| Crystal | Space group | Case | Method | Remark | Orbital MR (B ⊥ I, Bλ = 100 T nm, three-axis average) [%] | Orbital MR (B ⊥ I, Bλ = 1000 T nm, three-axis average) [%] | Ordinary (orbital) longitudinal magnetoresistance averaged over three axes at a field–mean-free-path product of 100 T nm [%] | Ordinary (orbital) longitudinal magnetoresistance averaged over three axes at a field–mean-free-path product of 1000 T nm [%] |
|---|---|---|---|---|---|---|---|---|
| PdSn | Pnma | r2SCAN structure, axes b < a < c | PBEsol + Boltzmann transport with a constant mean free path | not checked against measurements | 1.6 | 34 | 0.56 | 11 |
| α-ThSi2-type LaGe2 | I41/amd | r2SCAN structure | r2SCAN + Boltzmann transport with a constant mean free path | not checked against measurements | 3.4 | 84 | 1.9 | 30 |